monoclinic Zr2TiPtSe8 in P2/m, under 2 GPa by r²SCAN+rVV10 (remark: doubtful: the average over energy may be far from the value at the Fermi level itself, and can even change the other way) → electronic DOS in a window of about ±0.4 eV centered on the Fermi energy 0.180 states/eV per atom
monoclinic Y3ScGa2Se6 in Cm, ε_biax = +1.6% in the (100) plane by r2SCAN → electronic DOS in a window of about ±0.4 eV centered on the Fermi energy 0.465 states/eV per atom, strain energy 3.841 meV atom⁻¹, mean in-plane normal stress in the tension-positive convention 1.577 GPa
monoclinic ordered Hf0.25Zr0.75Si2 in Pm by HSE06 → electronic DOS in a window of about ±0.4 eV centered on the Fermi energy 0.224 states/eV per atom
tetragonal Ta2MnPd9 in P4/mmm by LDA → electronic DOS in a window of about ±0.4 eV centered on the Fermi energy 0.588 states/eV per atom, spin polarization ratio near the Fermi energy -2.80 %, largest on-site spin moment 4.006 Bohr magnetons
Ge3Si2C in P3m1, at 8 GPa by LDA → electronic DOS in a window of about ±0.4 eV centered on the Fermi energy 0.148 states/eV per atom
tetragonal ordered Pd5AuSe0.5S0.5 in I4/mmm, uniaxial [001] strain of +2% by mTASK → electronic DOS in a window of about ±0.4 eV centered on the Fermi energy 0.568 states/eV per atom
HfTiTl4Al6 in I-42m by optB88-vdW → electronic DOS in a window of about ±0.4 eV centered on the Fermi energy 0.461 states/eV per atom
monoclinic ordered Ti0.5Zr0.5VSe4 in P2/m, under 1 GPa by r²SCAN+D3(BJ) → electronic DOS in a window of about ±0.4 eV centered on the Fermi energy 0.385 states/eV per atom, spin polarization ratio near the Fermi energy 56.54 %, largest on-site spin moment 1.446 Bohr magnetons
orthorhombic VO2 in Pbcn by PBEsol+SOC → electronic DOS in a window of about ±0.4 eV centered on the Fermi energy 0.482 states/eV per atom, largest on-site spin moment 1.077 Bohr magnetons, largest absolute orbital contribution to an atom's magnetic moment 0.031 Bohr magnetons
monoclinic In2GaAs3 in C2/m by r²SCAN-L → electronic DOS in a window of about ±0.4 eV centered on the Fermi energy 0.310 states/eV per atom
monoclinic Mn6InGa3Al2 in Cm by LDA → electronic DOS in a window of about ±0.4 eV centered on the Fermi energy 0.607 states/eV per atom, spin polarization ratio near the Fermi energy -32.44 %, largest on-site spin moment 2.331 Bohr magnetons
tetragonal Ni2BiCuIn8 in P422 by vdW-DF2 → electronic DOS in a window of about ±0.4 eV centered on the Fermi energy 0.618 states/eV per atom